DFT results

| Compound | Space group | Case | Functional | Remark | Result |
|---|---|---|---|---|---|
| MoKCsF6 | F-43m | +0.8% uniaxial strain along [111] | DFT-LDA | - | density of states within about 0.2 eV of the Fermi level 0.814 states/eV per atom; spin polarisation near the Fermi level 100 %; largest spin moment on one atom 1.601 μB; energy relative to the unstrained cell -0.002 meV/atom; uniaxial stress, positive in tension 0.151 GPa |
| PtLu2Li | Fm-3m | +1.6% uniaxial strain along [001], other dimensions held | DFT (PBEsol) | - | density of states within about 0.2 eV of the Fermi level 0.713 states/eV per atom; mean Fermi velocity 3.166 10⁵ m/s; energy relative to the unstrained cell 1.881 meV/atom; uniaxial stress, positive in tension 2.137 GPa |
| TaHfVS6 | P3m1 | - | DFT-LDA | - | density of states within about 0.2 eV of the Fermi level 0.441 states/eV per atom; spin polarisation near the Fermi level 10.61 %; largest spin moment on one atom 0.751 μB |
| IrCu2 | I4/mmm | -1.5% biaxial strain in the (110) plane | LAK | - | density of states within about 0.2 eV of the Fermi level 0.814 states/eV per atom; mean Fermi velocity 4.063 10⁵ m/s |
| NiSi2 | P4/mmm | - | DFT (PBE) | - | density of states within about 0.2 eV of the Fermi level 0.361 states/eV per atom; mean Fermi velocity 6.491 10⁵ m/s |
| NiPtSi | F-43m | - | revPBE | - | density of states within about 0.2 eV of the Fermi level 0.514 states/eV per atom; mean Fermi velocity 5.584 10⁵ m/s |
| MoW2Si6 | Fmmm | +0.8% uniaxial strain along [010] | DFT-LDA | doubtful | density of states within about 0.2 eV of the Fermi level 0.099 states/eV per atom |
| CoSb2 | Pnnm | - | DFT-LDA | - | density of states within about 0.2 eV of the Fermi level 0.344 states/eV per atom |
| TiMoRu2 | P4/mmm | - | DFT (PBEsol) | - | density of states within about 0.2 eV of the Fermi level 0.764 states/eV per atom; mean Fermi velocity 4.357 10⁵ m/s |
| Sn2Ag3Au3 | P4mm | at 10 GPa | DFT (PBEsol) | - | density of states within about 0.2 eV of the Fermi level 0.270 states/eV per atom |
| MoCrB8 | C2/m | - | r2SCAN meta-GGA | - | density of states within about 0.2 eV of the Fermi level 0.095 states/eV per atom |
| Ga2Pt3La | P6/mmm | +3% biaxial strain in the (0001) plane | r2SCAN+rVV10 | - | density of states within about 0.2 eV of the Fermi level 0.387 states/eV per atom; energy relative to the unstrained cell 26.31 meV/atom; mean in-plane stress, positive in tension 7.444 GPa |
| AuIrTi6 | Pm-3 | - | revTPSS | - | density of states within about 0.2 eV of the Fermi level 1.203 states/eV per atom |
| beta-brass (CuZn) | Pm-3m | - | DFT (PBE) | - | density of states within about 0.2 eV of the Fermi level 0.241 states/eV per atom; mean Fermi velocity 13.71 10⁵ m/s |
| inverse Heusler CoMn2Sb | - | - | DFT-LDA | - | density of states within about 0.2 eV of the Fermi level 0.816 states/eV per atom; mean Fermi velocity 1.331 10⁵ m/s; spin polarisation near the Fermi level 94.98 %; largest spin moment on one atom 2.773 μB |
| Pt4GeSi3 | R3m | - | DFT (PBE) | - | density of states within about 0.2 eV of the Fermi level 0.212 states/eV per atom |
| hexagonal InNi2 | - | at 6 GPa | r2SCAN meta-GGA | doubtful | density of states within about 0.2 eV of the Fermi level 0.590 states/eV per atom |
| NbHfSe4 | - | two-dimensional (2D) nanosheet, on the lattice of HfVSe4 | DFT (PBEsol) | - | density of states within about 0.2 eV of the Fermi level 0.413 states/eV per atom |
| fcc Ta | - | - | DFT (PBE) | - | density of states within about 0.2 eV of the Fermi level 1.232 states/eV per atom; mean Fermi velocity 5.500 10⁵ m/s |
| In2S2Se | P-3m1 | - | PBE+SOC | - | density of states within about 0.2 eV of the Fermi level 0.334 states/eV per atom |
| Sn2BiAu | P-3m1 | - | DFT (PBE) | - | density of states within about 0.2 eV of the Fermi level 0.464 states/eV per atom; mean Fermi velocity 9.498 10⁵ m/s |
| Ni2AlGe | Fm-3m | on the lattice of Ni2MnGe | MS2 | - | density of states within about 0.2 eV of the Fermi level 0.327 states/eV per atom; mean Fermi velocity 7.414 10⁵ m/s; largest spin moment on one atom 0.000 μB |
| Nb2CO | R-3m | +2% uniaxial strain along [1-100] | rSCAN | - | density of states within about 0.2 eV of the Fermi level 0.274 states/eV per atom; mean Fermi velocity 7.701 10⁵ m/s |
| MoReS4 | P-6m2 | - | r2SCAN meta-GGA | - | density of states within about 0.2 eV of the Fermi level 0.555 states/eV per atom |